Br6NaRbTe [P312, trigonal]
functional: r2SCAN
remark: doubtful
direction-averaged hole mass m_h (harmonic mean): 5.518 m0

LiIrBiAsO6 [R3]
functional: PBEsol
remark: doubtful
direction-averaged hole mass m_h (harmonic mean): 3.397 m0

Br4CsF4KRb2 [Amm2, orthorhombic]
functional: LDA
direction-averaged hole mass m_h (harmonic mean): 1.949 m0
formation energy referenced to the I4mm phases of CsRbBr2F2 and KRbBr2F2: 7.692 meV atom⁻¹

AlHNNa [P6_3mc, hexagonal]
functional: PBEsol
direction-averaged hole mass m_h (harmonic mean): 1.263 m0
Hill-averaged shear modulus G_H: 56.76 GPa
VRH-averaged elastic modulus E: 138.5 GPa
second-order elastic constant C11: 221.8 GPa
second-order elastic constant C12: 69.35 GPa

CdI4V [C2/m, monoclinic]
functional: HSE06+D3(BJ)
direction-averaged hole mass m_h (harmonic mean): 0.759 m0
max. atomic spin moment m_s: 2.797 μ_B

Br5Rb2STa [I4mm, tetragonal]
functional: r2SCAN+rVV10
remark: doubtful
direction-averaged hole mass m_h (harmonic mean): 1.172 m0

IrKTe2 [P-3m1, trigonal]
functional: TM
remark: doubtful
direction-averaged hole mass m_h (harmonic mean): 1.246 m0

Cu2ZnCl4 [I-42m]
functional: optB88-vdW
direction-averaged hole mass m_h (harmonic mean): 1.759 m0

Bi2Ca5O2 [P4/mmm, tetragonal]
functional: mBEEF
direction-averaged hole mass m_h (harmonic mean): 0.229 m0

La2MgO4 [Imma, orthorhombic]
functional: HSE06
remark: doubtful
direction-averaged hole mass m_h (harmonic mean): 1.522 m0

CuF6Ge [P-1, triclinic]
functional: r2SCAN
remark: doubtful
direction-averaged hole mass m_h (harmonic mean): 7.586 m0

Cu3NbSeTe3 [R3m, rhombohedral]
functional: PBEsol
direction-averaged hole mass m_h (harmonic mean): 0.360 m0
Hill-averaged shear modulus G_H: 24.71 GPa
VRH-averaged elastic modulus E: 60.94 GPa
second-order elastic constant C11: 76.19 GPa
second-order elastic constant C12: 24.09 GPa

Al2MgO6Si [R-3, rhombohedral]
functional: r2SCAN+D3(BJ)
direction-averaged hole mass m_h (harmonic mean): 1.951 m0

CaKP [P-62m, hexagonal]
functional: r2SCAN
remark: doubtful
direction-averaged hole mass m_h (harmonic mean): 1.131 m0

RaBi2O6 [P-31m]
functional: r2SCAN+D3(BJ)
direction-averaged hole mass m_h (harmonic mean): 1.750 m0

H4P3Ra4Sb [R3m, rhombohedral]
functional: r2SCAN
direction-averaged hole mass m_h (harmonic mean): 0.331 m0